First-principles data

With DFT-PBEsol, we obtain for SnSi3GeC3 in Cm, No. 8 (remark: doubtful: the cell and its end members may not have kept one structure) a ΔE_mix vs. Cm SnSi3Ge4 and Cm SnSi3C4 of -176.9 meV atom⁻¹.

Calculations on SnSi3Ge3C in Cm, No. 8 with GFN1-xTB (tight binding) (remark: doubtful: the cell and its end members may not have kept one structure) yield a ΔE_mix vs. Cm SnSi3Ge4 and Cm SnSi3C4 of 86.41 meV atom⁻¹.